First-principles data

According to optPBE-vdW, MgSc5Ni6 (Immm) has a calculated band gap of 0.0 eV.
According to DFT-PBEsol, Ge3O4 (Pbam) has a calculated band gap of 1.6 eV.
At the DFT-HSE06 level, hafnon (HfSiO4) shows a calculated band gap of 7.2 eV. Experimentally, HfSiO4 (amorphous) has a band gap of 6.0 eV.
According to DFT-HSE06, the (101) tetragonal rutile SnO2 surface (10.7 Å thick film) has a calculated band gap of 2.3 eV. When bulk SnO2 (tetragonal, P42/mnm) is measured, the band gap is 3.6 eV.
At the DFT-HSE06 level, Sn7GeSi6C2 (Pm) shows a calculated band gap of 0.0 eV.
According to DFT-r2SCAN, PdSiS3 (C2/m) has a calculated band gap of 1.3 eV.
At the DFT-PBEsol level, NiCoFe8Mn4 (C2) (remark: doubtful: it relaxed to a cell whose proportions differ from the given one's by over 8%) shows a calculated band gap of 0.0 eV.
At the DFT-HSE06 level, the (11-20) surface of TiTaNb2C3 (R3m) (6.2 Å film) shows a calculated band gap of 0.0 eV.
At the DFT-r2SCAN level, Ga3P2As (C2/m) shows a calculated band gap of 0.8 eV.
At the HISS level, the (100) NiFeHfSi2 surface (I-4m2) (5.5 Å thick film) shows a calculated band gap of 0.0 eV.
According to r2SCAN+SOC, Ir4BaSi4 (I4/m) has a calculated band gap of 0.0 eV.
At the DFT-HSE06 level, the (11-20) surface of TiRhZn (P-3m1) (6.5 Å film) shows a calculated band gap of 0.0 eV.
According to HSEsol, the (101) Pb2AlZr5 surface (I4/mcm) (7.4 Å thick film) has a calculated band gap of 0.0 eV.
At the r2SCAN+rVV10 level, Ni4PdPt2 (R3m) shows a calculated band gap of 0.0 eV.
At the LC-ωPBE level, GeSbF5 (P1) shows a calculated band gap of 11.1 eV.
At the DFT-r2SCAN level, the (110) AlRhFeHf surface (F-43m) (8.6 Å thick film) shows a calculated band gap of 0.0 eV.
At the HSEsol level, a (100) film of YNi2Sb2 (about 9 Å thick (on the ordered crystal's own axes), with Cu for the outermost Ni) shows a calculated band gap of 0.0 eV.
At the BEEF-vdW level, the (010) surface of Y2ZnSn (P21/m) (8.4 Å film) shows a calculated band gap of 0.0 eV.
According to DFT-HSE06, Ta4Nb3 (P6/mmm) has a calculated band gap of 0.0 eV.
At the DFT-HSE06 level, the (101) surface of CaMg5Y4 (P4/mmm) (11.1 Å film) shows a calculated band gap of 0.0 eV.
According to DFT-HSE06, Co8Ti3Sc (R3m) has a calculated band gap of 0.0 eV.
According to DFT-r2SCAN, the (010) SnPt5 surface (Cmmm) (11.9 Å thick film) has a calculated band gap of 0.0 eV.
According to DFT-HSE06, the (110) Mo3Ta3C4 surface (P4mm) (4.4 Å thick film) has a calculated band gap of 0.0 eV.
At the DFT-HSE06 level, the (110) AlCa2Sr surface (P4mm) (5.4 Å thick film) shows a calculated band gap of 0.0 eV.